First-principles data

When Ni on Ba's site in rhombohedral BaTiO3 (space group R3m) is calculated with DD-RSH-CAM, the distance between Ni and its nearest neighbor O in the -2 charge state is 2.07 angstrom and the Ni off-site displacement, q = -2 is 1.33 angstrom.

We ran DD-RSH-CAM on Ni on Mg's site in MgAl2O4 spinel (space group Fd-3m) (remark: this charge state isn't settled) and found that its distance between Ni and its nearest neighbor O in the +4 charge state is 1.81 angstrom, its Ni off-site displacement, q = +4 is 0.20 angstrom, its distance between Ni and its nearest neighbor O in the +1 charge state is 1.85 angstrom, its Ni off-site displacement, q = +1 is 0.00 angstrom, its distance between Ni and its nearest neighbor O in the 0 charge state is 1.96 angstrom and its Ni off-site displacement, q = 0 is 0.02 angstrom.